Computed values

transition-state theory with Eckart tunneling on PW6B95-D3(BJ)//ωB97X-D3(BJ) predicts that the gas-phase addition Mo((CH3)3CN)2Cl2 + CH3OH → Mo((CH3)3CNH)((CH3)3CN)(CH3O)Cl2 (remark: not checked against measurements; may be far slower at low pressure) has a log₁₀[k∞(100 °C)/(cm³ molec⁻¹ s⁻¹)] of -20.9, a log₁₀[k∞(200 °C)/(cm³ molec⁻¹ s⁻¹)] of -19.8, a log₁₀[k∞(300 °C)/(cm³ molec⁻¹ s⁻¹)] of -19.0 and a log₁₀[k∞(400 °C)/(cm³ molec⁻¹ s⁻¹)] of -18.4. r2SCAN on HSE06 geometries gives the (As_{N}–H_{i}) defect complex in wurtzite gallium nitride (charge 0, spin 1/2, about Cs symmetry, nucleus: As with 4 Ga at 2.27 to 2.30 Å, part of the defect, 3.21 Å from the atom with the most spin) (remark: this charge is never the stable one; the isotropic part lacks core polarization; in a test radical the isotropic part was over 25% off the all-electron value) an A_iso(⁷⁵As) of 10.6 MHz and an axial hyperfine interaction parameter b for ⁷⁵As (where A∥ = a + 2b) of 0.25 MHz. HISS gives interstitial O near the interface of Hf0.5Zr0.5O2/SiO2 on Si(001) (0.3 Å into the amorphous Hf0.5Zr0.5O2 from interface 2, the first interface of SiO2 with Hf0.5Zr0.5O2, bonded to 1 Hf + 1 O + 1 Zr at charge 0, bonded to 1 Si + 1 Zr at charge -2) (remark: one site in one model; shallow levels aren't counted; the defect moves or rebonds away from this site) a Fermi-level-independent charge state within the band gap of Si of -2 e. r2SCAN meta-GGA predicts that an O atom (bonded to 1 Ga and 2 Zn; to 1 Ga and 3 Zn without the defect; 3.79 Å from the defect) at interstitial H (charge -1; as a hydroxyl; nearest metals Ga at 2.5 Å, Zn at 2.6 Å, Zn at 2.6 Å, Zn at 2.9 Å and Ga at 2.9 Å) in In-Ga-Zn oxide (amorphous, 1:1:4 metal atomic ratio) (remark: not checked against measurements; a learned potential made the glass; it may ionize in a larger cell; metals trap two of the electrons, and in HSE06 such forms are almost never as stable as charge +1; without the cell's charged background, about 0.2 eV higher per unit of positive charge; with the core hole its sign may differ) has an initial-state O 1s core-level binding energy shift relative to the O average in the defect-free film of -0.20 eV and an O 1s binding energy shift in the initial-state approximation, relative to the same atom without the defect of -0.12 eV. harmonic transition-state theory on RPBE//rev-vdW-DF2 predicts that the reaction Ir(cod)(Cp)* → Ir(cyclo[CCH2CH2CHCHCH2CH2CH])(Cp)* + H* on Ir(100) (cod: 1,5-cyclooctadiene) has a log10 of the forward rate coefficient in s⁻¹ at 200 °C of 3.1, a log10 of the forward rate coefficient in s⁻¹ at 300 °C of 4.9, a log10 of the forward rate coefficient in s⁻¹ at 400 °C of 6.1 and a log10 of the reaction probability per gas-surface collision at 300 °C of -12.3. HSE06 ΔSCF on r2SCAN+rVV10 geometries gives a surface C atom (bonded to 3 H, and to F of the adsorbate; 3.1 Å above the adsorbate-free surface's top heavy atom) beside reacted XeF2 (split into Xe (with no bond to the surface), CH3F (with CH3 from the slab, with no bond to the surface) and F (on Si)) on fully CH3-functionalized Si(111), one CH3 per top-layer atom (coverage 0.87 per nm²) (remark: its lab check passed, but had no case like this; other products may be lower; less sure, as electrons probably drifted into a level that the hole pulls down) a C 1s core ionization energy (relative to the vacuum level of the surface with no adsorbate, calibrated using one experimental peak) of 292.08 eV. r2SCAN-D4//ωB97X-D3(BJ) predicts that the gas-phase dissociation TeH(OtBu) → TeH + OtBu (remark: not checked against measurements) has a bond dissociation energy D_0 of 1.92 eV. r2SCAN meta-GGA gives Al on Si's site next to S on O's site in alpha-quartz SiO2 [P3221] (charge +3) (remark: such values missed their lab check) an O 1s initial-state CLS (binding-energy scale, perfect-crystal reference) of one atom at a distance of 1.3 Å from the defect centre of 5.16 eV, an O 1s initial-state CLS (binding-energy scale, perfect-crystal reference) of one atom at a distance of 1.7 Å from the defect centre of 4.43 eV, an O 1s initial-state CLS (binding-energy scale, perfect-crystal reference) of one atom at a distance of 2.1 Å from the defect centre of 1.86 eV, a Si 2p initial-state CLS (binding-energy scale, perfect-crystal reference) of one atom at a distance of 3.0 Å from the defect centre of 2.90 eV, a Si 2p initial-state CLS (binding-energy scale, perfect-crystal reference) of one atom at a distance of 3.2 Å from the defect centre of 2.65 eV and a Si 2p initial-state CLS (binding-energy scale, perfect-crystal reference) of one atom at a distance of 3.3 Å from the defect centre of 3.47 eV. harmonic transition-state theory on optB88-vdW//rev-vdW-DF2 gives PH3(a) → PH2(a) + H(a) on the Rh(100) facet (remark: the same calculation in rev-vdW-DF2 missed its lab check on barriers; the saddle is mainly another motion than the bond's breaking) a log10 of the forward rate coefficient in s⁻¹ at 200 °C of 11.8, a log10 of the forward rate coefficient in s⁻¹ at 300 °C of 11.9, a log10 of the forward rate coefficient in s⁻¹ at 400 °C of 11.9, a log10 of the reverse reaction rate per site in s⁻¹ at unit coverages and 300 °C of 4.9 and a log10 of the reaction probability per gas-surface collision at 300 °C of 0.0. HSE06 hybrid DFT gives an O vacancy with 2 N in place of 2 O beside it near the interface of amorphous Al2O3 on amorphous InGaZnO4 (0.2 Å into the amorphous InGaZnO4 from interface 1) (remark: one site in one model; one charge is only metastable; involves a charge at which two N have bonded as N2 or its anion; the defect moves or rebonds away from this site; includes a wider rearrangement of the stack; an unsure charge correction; this method missed its lab check) an E(+3/+2) − EV, with EV of amorphous InGaZnO4 of 3.01 eV, an E(+3/0) − EV, with EV of amorphous InGaZnO4 of 2.69 eV and an E(+2/+1) − EV, with EV of amorphous InGaZnO4 of 3.22 eV. r2SCAN meta-GGA predicts that Si on Zr's site in a stack of amorphous ZrO2 between TiN(001) electrodes with 5.2 more O per nm² (2.5 Å from the electrode's outer plane at interface 1, at a site bonded to 1 N + 6 O, 8.6×10¹³ per cm²) (remark: one site in one model; includes a wider rearrangement of the stack; only its sign was checked against measurements) has an electron injection barrier shift (positive = EWF increase) of -0.01 eV. harmonic transition-state theory on optB88-vdW//rev-vdW-DF2 predicts that the reaction Ta(CH3)3Cl2* → Ta(CH3)3Cl* + Cl* on Al-terminated Al3Ta(110) precovered with 7.2 Cl per nm² (1.4 nm² cell) (remark: the same calculation in rev-vdW-DF2 missed its lab check on clean surfaces' barriers; the surface itself rearranges; the layer rearranges into a lower form than its reference; the layer has a lower arrangement that the search missed; the barrier may be far too high, as the path may not begin at the reactant's lowest pose; counts from the reactant's rearranged layer; may include a further rebuilding of the surface; only an estimate, as no saddle converged; may be too fast, as any rise to the separated fragments isn't counted) has a log10 of the forward rate coefficient in s⁻¹ at 200 °C of -5.4, a log10 of the forward rate coefficient in s⁻¹ at 300 °C of -2.0 and a log10 of the forward rate coefficient in s⁻¹ at 400 °C of 0.4. r2SCAN+rVV10 gives one Cl atom on free-standing pristine monolayer 1H-MoS2 (at the transition state for passing through) (remark: bonds of the sheet break open; new bonds form within the sheet) a largest harmonic wavenumber from the guest-only partial Hessian (sheet frozen) of 366 cm⁻¹, a 2nd highest harmonic vibrational frequency of the guest (sheet fixed) of 235 cm⁻¹ and a 3rd highest harmonic normal-mode frequency of the guest with all host atoms frozen of 193 cm⁻¹. HSE06 on r2SCAN geometries (VASP) gives oxygen interstitial at a coherent twin boundary (CTB) lying on (111) in cubic germanium [Fd-3m, #227] (charge 0, relative to its lowest site in the bulk) (remark: not checked against measurements) a segregation energy at a site with 2 germanium neighbours, 0.0 Å from the fault centre of -0.096 eV. PBE0-D3(BJ)/SMD//B3LYP-D4 gives the aqueous cleavage of the Si-N bond of Si(OSi(OH)3)(OH)2-NHSiH3 (a cluster model of nitride with silica on it) by water (helped by NH3) (3 further explicit waters, etchant at 1 mol/L, associative path) (remark: this method missed its lab check; in ωB97M-V/SMD it lies below a neighboring minimum, so is no barrier from that side) a relative Gibbs energy of TS3 (Si-N scission, 25 °C, separated reactants = 0) of 18.4 kJ/mol. DD-PBE0 on HSE06 geometries gives Au_{Ga} in zinc blende gallium arsenide (charge 0, spin 1, about C3v symmetry, nucleus: Ga with 4 As at 2.43 to 2.45 Å, 4.12 Å from the atom with the most spin, mean of 3 alike) (remark: the ground state is unsure; sensitive to the k-mesh; rough, as it's sensitive to the k-mesh; the isotropic part lacks core polarization) a ⁶⁹Ga isotropic hyperfine coupling of -14.3 MHz and a Ga-69 dipolar hyperfine constant A_dip (A∥ = A_iso + 2A_dip) of -0.32 MHz. RPBE on r2SCAN geometries predicts that Ti-vacancy-assisted migration of Ti-site La in tetragonal Ti2CN [I4_1/amd, #141] (an ordered alloy) (remark: not checked against measurements) has a vacancy–solute binding energy, positive for attraction of 0.53 eV. TASK on r2SCAN geometries predicts that hexagonal SiC (4H, P6₃mc) containing 7.6×10²⁰ Be atoms/cm³ in place of 1.56% of the C atoms (periodic array of neutral dopants, site beside 4 Si (quasi-cubic), at the undoped r2SCAN lattice, site symmetry 3m, no spin-orbit coupling) (remark: not checked against measurements; another form is close in energy, and other methods may prefer it; the valence band edge is ill-defined) has a calculated mean energy of the majority-spin Be p level in the gap above the valence band edge of 0.60 eV, a calculated majority-spin Be p gap-level bottom above the VBM of 0.48 eV, a calculated top of the spin-majority Be p states within the gap relative to the valence band maximum of 0.71 eV, a filling fraction of the majority-spin Be p impurity level within the gap of 100 % and a fraction on the beryllium atom of the majority-spin Be p level in the gap of 27 %. rev-vdW-DF2 with HSE06 band edges predicts that Fe_{i} in rhombohedral barium titanate (with the pure elements as reservoirs) (remark: a lower state may be missing; not checked against measurements) has a defect formation energy E^f for a mid-gap Fermi level of 1.81 eV and a most stable charge state with the Fermi level at midgap of 3 e. RPBE gives Pt diffusion along the Cu(111)/N-terminated TiN(111) coincidence interface (matched at 4:3 surface cells, rotated by 30°, TiN strained by -2.4% and -2.4%) (remark: the same calculation in r2SCAN missed its lab check; an idealized interface) a segregation energy referenced to the solute's lowest-energy site in bulk Cu (negative values favor segregation) of -0.03 eV. r2SCAN meta-GGA gives an As vacancy near the interface of In0.5Al0.5As strained in-plane to the In0.5Ga0.5As(001) lattice (5.1 Å into the In0.5Al0.5As from interface 1, at a site bonded to 2 Al + 2 In) (remark: one site in one model; includes a wider rearrangement of the stack; the same calculation in HSE06 missed its lab check) an effective U for charge state -1 of 0.56 eV. RPBE predicts that Ti substituting for Al at the coincidence interface of Al3Sc(111) with N-terminated WC-type TaN(0001) (one solute atom per 0.87 nm², matched at 1:4 surface cells, rotated by 0°, TaN strained by -1.6% and -1.6%) (remark: the same calculation in r2SCAN missed its lab check; an idealized interface, with no sites tried inside the TaN; a lower, rearranged form isn't counted; the conductor would break within itself first; the fracture surfaces are metastable) has an effect of solute on work of separation, per solute atom, Rice-Wang (positive = cohesion-enhancing, negative = embrittling), Al3Sc-side fracture surface carrying the solute of 1.31 eV. RPBE//rev-vdW-DF2 gives the reaction CHC* → C2* + H* on Al/Cu-terminated η2-CuAl(001) (axes b < c < a) (remark: not checked against measurements) a reaction energy E_rxn, non-interacting separate adsorbates of 0.43 eV. r2SCAN meta-GGA predicts that Ge migration by the interstitial mechanism in VN [P-6m2] (remark: not checked against measurements) has a migration energy for three-dimensional diffusion of 1.37 eV, a highest saddle-point energy along the Ge diffusion path relative to bulk Ge of 13.47 eV, a relative energy of the true interstitial configuration, referenced to the most stable configuration with the atom on a host site of 0.06 eV and a migration barrier for purely interstitial diffusion, without occupying a host lattice site of 1.31 eV. binary-encounter-Bethe (BEB) theory on G0W0 levels//ωB97X-D3(BJ) gives gaseous TiCl3(OAc) (name: (acetato)trichlorotitanium) (remark: not checked against measurements) a total electron ionization cross section at 100 eV of 20.4 Å², a total electron ionization cross section at 200 eV of 16.5 Å², a total electron ionization cross section at 500 eV of 9.79 Å² and a total electron ionization cross section at 1000 eV of 5.96 Å². HSE06 on r2SCAN geometries predicts that a Zn atom (bonded to 4 O at 1.92 to 2.06 Å) in a-In-Zn-O (cation ratio In:Zn = 1:3) (defect-free, quenched sample 5) (remark: such values missed their lab check; a learned potential made the glass) has a ⁶⁷Zn quadrupole coupling constant (C_Q) of 14.9 MHz. r2SCAN+rVV10 gives 1L CuSbP2Se6 (CuInP2S6 prototype) (in a form with no polar shift, on the polar form's lattice) (remark: not checked against measurements) a relative energy (polar phase taken as zero) of 99.68 meV per 10-atom cell. PBEsol on r2SCAN geometries gives vacancy-assisted Ta migration in trigonal ditungsten carbide [P-31m, #162] (on W's site, paired with a vacancy of W, rich limits set by the pure elements or spontaneous vacancies, ignoring other compounds) (remark: the same calculation in r2SCAN missed its lab check; diffusion in real samples may be far faster) an activation energy of diffusion with equilibrium vacancies, W-rich of 4.96 eV and an activation energy of diffusion with equilibrium vacancies, C-rich of 4.85 eV. HISS gives Sb on Si's site next to a vacancy of Si in zinc-blende SiGe [F-43m] (an ordered alloy, net spin 2 μB at charge -1 and 1 μB at charge -2) (remark: the same atoms are lower as another defect; the spin is unsure; it has rearranged away from the named sites; this method missed its lab check) an ε(-/2-) − Ev of 0.67 eV and an Ec − ε(-/2-) of 0.68 eV. r2SCAN meta-GGA gives a Ga atom (bonded to 5 O at 1.84 to 2.27 Å) in In-Ga-Zn oxide (amorphous, 2:3:1 metal atomic ratio) (defect-free, quenched sample 8) (remark: such values missed their lab check; a learned potential made the glass) a C_Q(⁷¹Ga) of 17.5 MHz and an asymmetry parameter of the nuclear quadrupole interaction of 0.29. r2SCAN on HSE06 geometries gives Ag_{Ga} in β-gallium oxide (charge +1, spin 1/2, on the Ga site with 6 O at a mean 2.00 Å, about C1 symmetry, nucleus: O with 3 Ga at 1.92 to 2.13 Å and 1 Ag at 2.04 Å, 2.7 Å from the atom with the most spin) (remark: in a test radical the isotropic part was over 25% off the all-electron value) a ¹⁷O hyperfine coupling (Axx + Ayy + Azz)/3 of -16.9 MHz and a uniaxial hyperfine constant b of the oxygen-17 nucleus (A∥ = a + 2b) of -7.34 MHz. LDA on rescaled PBEsol geometries predicts that the (3 -1 1) free surface of cubic platinum [Fm-3m, #225] (unreconstructed, vicinal to (100)) (remark: not checked against measurements) has a work function φ of 5.91 eV.